SiO2(101) (α-cristobalite, OSiMe3: 2.4 nm⁻², OH: 2.4 nm⁻²), Al atom (bonded to 2 C and Cl, and to O of the surface) of intact adsorbed AlMe2Cl, θ = 0.61 nm⁻²
functional: r²SCAN on r²SCAN+rVV10 geometries
remark: one of several forms of this termination
Al Bader charge (ground state): 2.33 e
Bader charge on Al in the core-hole state, including the charge of the hole: 2.44 e
adsorbate's uptake of Bader electrons in response to core ionisation (overstates the charge transfer): 0.16